compound  space group  case  functional  remark  result
Sr2BaCd  P4mm  -  HSE  -  calculated E_g 0.0 eV
In2Ga2TiN5  R3m  on the lattice of In2Ga2AlN5  r²SCAN  -  DOS near E_F (about ±0.2 eV) 0.148 states/eV per atom; near-E_F spin polarization -4.27 %; maximum atom-resolved spin moment 0.409 μ_B
ZrNbVW  F-43m  -  r²SCAN  -  average volume per atom 17 A^3/atom
ZrZn6  Fm-3m  -  AM05  -  average volume per atom 18 A^3/atom
In5AlP4Sb2  P3m1  +0.75% uniaxial strain along [1-100]  r²SCAN  -  lowest zone-center optical phonon frequency (negative if imaginary) 26.48 cm^-1
ZrMgSi  P-6m2  -  GGA-PBEsol  without LO-TO splitting  ω_max(Γ) 435 cm^-1
Sr2As2O2TeSe2  C2/m  -  r²SCAN  -  reciprocal of the direction-averaged inverse hole effective mass 0.264 mₑ; highest Γ-point phonon frequency of the simulation cell 694.7 cm^-1
BaLiMg2  P4/mmm  -  r²SCAN  -  DOS near E_F (about ±0.2 eV) 0.960 states/eV per atom; mean carrier speed at the Fermi energy 3.956 10⁵ m/s
vacancy-ordered double perovskite Rb2SnCl6  Fm-3m  -  r²SCAN  -  low-frequency dielectric constant 6
Ag2ZnSiSSe3  Cm  -2.4% biaxial strain in the (100) plane  r2SCAN+D3(BJ)  -  average volume per atom 22 A^3/atom
In5AlP5As  P3m1  -  PET-OMAD-S (machine-learned potential)  -  average volume per atom 25 A^3/atom
W2PtPd3  Pmm2  on the lattice of Nb2PtPd3  GGA-PBEsol  -  λ_e-ph 0.465; electronic MFP λ_e (T = 300 K) 5.350 nm